Computed values

crystal; space group; functional; bulk modulus [GPa]
orthorhombic Ta3Co4Ge2Si2; No. 71; r2SCAN; 230
orthorhombic Zn6SSe2Te3; No. 39; PBEsol; 58
monoclinic Cd2Zn3Se3Te2; No. 8; PET-OMAD-S+D3(BJ) (machine-learned potential); 57
orthorhombic Hf4C3O; No. 65; PBEsol; 250
rhombohedral HgBe4Se2Te3; No. 160; MACE-MPA-0+D3(BJ) (machine-learned potential); 62
orthorhombic Ta5VIrSb; No. 25; PBEsol; 222
orthorhombic Cd2SnGeAs4; No. 39; PET-OMat-S (machine-learned potential); 46
orthorhombic GaVSe4; No. 30; r2SCAN; 73